{"compound": "B-Ta2O5", "space_group": "C2/c", "system": "Br_O center, on the 4e site with 2 Ta neighbours at a mean 1.91 Å", "method": "DD-RSH-CAM", "remark": "an unsure finite-size correction; this method missed its lab check", "(1+/7+) CTL above the VBM [eV]": 1.75, "(1+/7+) CTL below the CBM [eV]": 3.89}